DFT results

GGA-PBE predicts that ordered AlAs$_{0.25}$P$_{0.25}$Sb$_{0.5}$ [Pm] (at 3 GPa) (remark: doubtful) has an ε$_s$ of 12.2. r2SCAN meta-GGA gives rhombohedral barium titanate (-1.5% uniaxial strain along [0001]) an ε$_s$ of 49.4. As measured, unstrained BaTiO3 (trigonal perovskite, R3m) has a static permittivity of 500 (173 to 203 K, approximate, below 100 MHz).